{"formula": "La3Y2Ag3", "sg": "Immm", "xc": "r2SCAN meta-GGA", "N_5d(EF) of La in states/(eV·La atom)": 1.37, "N_4f(EF) of La in states/(eV·La atom)": 0.12, "N_4d(EF) of Y in states/(eV·Y atom)": 1.14, "N_4d(EF) of Ag in states/(eV·Ag atom)": 0.079}